First-principles data

DFT-HSE06 gives a (101)-oriented surface of gold gallium selenide (AuGaSe2) (space group I-42m, no. 121) (15.4 Å film) a mean distance to the nearest neighbour of 2.407 Å, a distance between the film's outermost nuclei of 14.71 Å and a shortest distance between two atoms of 2.298 Å.
DFT-r2SCAN gives a (110)-oriented surface of Zr6C3O2 (space group C2/m, no. 12) (14.1 Å film) a density of states within about 0.2 eV of the Fermi level of 0.421 states/eV per atom.